Simulation summary

According to r2SCAN, a substitutional Sb impurity at the Cu site (SbCu) in CuMoO4-III (space group P-1, #2) (1 of 4 replaced) (remark: not the ground state) has a net magnetic moment of the simulation cell (spin only) of 0.000 Bohr magnetons and a largest on-site spin moment of 0.000 Bohr magnetons.